Calculated properties

According to PBE0, CaPbTi2O6 (Pmm2) has a computed E_gap of 4.73 eV.

At the rev-vdW-DF2 level, Ta5VN6 (P-6) shows a computed E_gap of 0.00 eV.

At the PBEsol level, WS3 (P21/c) shows an average first-shell bond length around the S site of 2.264 Å.

According to PBE+U, NaCl-type NdSe (remark: without LO-TO splitting) has a highest-frequency Γ mode without LO–TO splitting of 175 1/cm.